r2SCAN run on reduced-density amorphous InGaZnO₄ (ρ = 4.75 g cm⁻³), O atom (bonded to 1 In, 1 Ga and 1 Zn; 3.50 Å from the defect) at an O vacancy (charge 0; the missing O was bonded to 2 In, 1 Ga and 1 Zn; nearest metals Zn at 1.8 Å, Ga at 1.9 Å, In at 2.6 Å, In at 2.6 Å and Ga at 3.3 Å) (remark: such values missed their lab check; a learned potential made the glass) finished: oxygen-17 quadrupolar coupling C_Q = 4.30 MHz, asymmetry parameter η of the electric field gradient tensor = 0.75